| compound | symmetry | case | method | metastable (+/0) CTL above the VBM [eV] | metastable (0/-) CTL above the VBM [eV] |
|---|---|---|---|---|---|
| β-Ga2O3 | C2/m | Ge on Ga's site next to interstitial O | DFT (r2SCAN) | 1.83 | 1.66 |